CaLaCu2Ge4 (Amm2); DFT (PBEsol); E_f -0.6 eV/atom
CsRbHfF4Br2 (P2/m), 2 + 2 superlattice; DFT (PBEsol); cell volume per atom 27 A^3/atom